Within HSE06, the vacancy-Ca pair ($\mathrm{V_{O}}$–$\mathrm{Ca_{Al}}$) in alpha-Al$_{2}$O$_{3}$ (charge +2, spin 1/2, about C1 symmetry, nucleus: Al with 6 O at 1.85 to 1.95 Å, 1.94 Å from the atom with the most spin) (remark: the isotropic part lacks core polarization) is found to have a principal ²⁷Al hyperfine value (smallest in size) of -14.0 MHz, a principal ²⁷Al hyperfine value (middle in size) of -17.1 MHz and a principal ²⁷Al hyperfine value (largest in size) of -17.3 MHz.